Computed values

* 3R-molybdenum disulphide in R3m, substitutional H on the S site (H_S), on the 3a site with 3 Mo neighbours at a mean 2.40 Å: DD-RSH-CAM (remark: this method missed its lab check on levels) classical electron capture barrier ΔEb (initial charge 0) 1.20 eV